Calculated properties

Formula & Space group & System & Functional & Remark & Result \\
\hline
reidite (ZrSiO$_4$) & - & zirconium-site ruthenium, 1 of 4 replaced & LDA & - & total magnetization of the cell 2 μB; highest spin moment of any atom 1.425 μB \\
(110)-oriented Mg$_5$Rh$_4$Pt surface & P4/mmm & film thickness 8.7 Å & r2SCAN & - & mean distance to the closest neighbouring atom 2.648 angstrom; height difference between the highest and lowest nuclei in the film 6.894 angstrom; shortest interatomic distance 2.611 angstrom \\
(010)-oriented ZrCoSi surface & Pnma & film thickness 3.8 Å & LDA & doubtful: it includes the strain energy of another functional's geometry & surface energy 2.66 J/m^2 \\
AuBiAs & P2$_1$3 & neutral interstitial bismuth, 24-site supercell & OFR2 & - & N(E) within ~0.4 eV of E$_F$ 0.388 states/eV per atom \\
MgRh2Al & P4/mmm & In substituting for Mg, 1 in 8 & PBEsol & - & N(E) within ~0.4 eV of E$_F$ 0.291 states/eV per atom \\
K$_2$PbCr$_2$O$_8$ & R$\bar{3}$m & neutral oxygen-site vacancy (site 1 of 2), 26-site supercell & r2SCAN & doubtful: the cell's symmetry or starting geometry may have kept it from a lower structure & calculated max. energy gap near E$_F$ 1.295 eV; calculated HOMO-LUMO gap 0.000 eV \\
BiInO$_3$ & R3c & bismuth-site germanium, 1 of 8 replaced & AM05 & - & total magnetization of the cell 0.998 μB; highest spin moment of any atom 0.331 μB \\
HfTe$_2$ & P6$_3$mc & neutral oxygen in an interstitial position, 24-site supercell & LDA & - & N(E) within ~0.4 eV of E$_F$ 0.211 states/eV per atom \\
CrSnO$_2$ & P6$_3$/mmc & chromium-site copper, 1 of 8 replaced & PBEsol & - & substitution energy 2.99 eV \\
K3CuC4N4 & R3c & neutral C vacancy (3-fold site), 48-atom cell, from the pure elements & PBEsol & - & defect formation energy 3.41 eV \\
In2Ga2BAs5 & Cm & - & MACE-MPA-0 (machine-learned potential) & - & lowest ω$_{opt}$(Γ) (< 0 if imaginary) 49.16 cm^-1 \\
Au$_2$SnSb & R$\bar{3}$m & - & r2SCAN & - & atomic volume 23.1 Å³ per atom \\
(010)-oriented K$_2$PdS$_2$ surface & Cmc2$_1$ & film thickness 11.5 Å & AM05 & - & electron affinity 2.56 eV \\
CoPd2Al3 & P4/mmm & (101) surface, 11.1 Å film & r2SCAN & - & mean distance to the closest neighbouring atom 2.494 angstrom; height difference between the highest and lowest nuclei in the film 10.05 angstrom; shortest interatomic distance 2.364 angstrom \\
Ir2PdGa3 & P4/mmm & (110) surface, 10.3 Å film & r2SCAN+D3(BJ)+SOC & - & E$_{vac}$ − E$_F$ 4.97 eV \\
SrPt$_3$Ga$_2$ & P6/mmm & - & r2SCAN & - & G$_{Hill}$ 68.45 GPa; E$_{Hill}$ 176.9 GPa; elastic stiffness coefficient c$_{11}$ 226.7 GPa; elastic stiffness coefficient c$_{12}$ 80.77 GPa; elastic stiffness coefficient c$_{13}$ 101.3 GPa; elastic stiffness coefficient c$_{33}$ 267.8 GPa \\
RbScTl2Cl6 & R3 & Co substituting for Tl (site 1 of 2), 1 in 6 & r2SCAN & - & total magnetization of the cell 2 μB; highest spin moment of any atom 1.932 μB \\
Mg$_3$BN$_3$ & P4/mmm & boron-site germanium, 1 of 8 replaced & HSE06 & doubtful & total magnetization of the cell 0.000 μB; highest spin moment of any atom 0.007 μB \\
MgZnBi & C2/m & 2D sheet, 2L & vdW-DF3-opt2 & - & N(E) within ~0.2 eV of E$_F$ 0.251 states/eV per atom \\
W$_5$Ir$_4$Ni & P4/mmm & - & SevenNet-l3i5 (machine-learned potential) & - & E$_f$ -0.19 eV per atom \\
Ba$_2$Pt$_3$AgSn$_4$ & P$\bar{4}$m2 & tin-site cadmium (site 1 of 3), 1 of 16 replaced & r2SCAN & - & lattice parameter a 4.774 angstrom; unit-cell edge length c 10.82 angstrom; avg. dopant–NN distance (4 neighbors) 2.811 angstrom; change in average atomic volume -0.013 % \\
LaBS3 & P21/m & (100) surface, 20.1 Å film & LDA & - & IP 5.74 eV \\
BaAgZn2 & R3m & (11-20) surface, 11.2 Å film & HSE06 & - & N(E) within ~0.2 eV of E$_F$ 0.596 states/eV per atom \\
Mg$_3$Ga$_{13}$ & Amm2 & - & PBEsol & doubtful & N(E) within ~0.4 eV of E$_F$ 0.416 states/eV per atom \\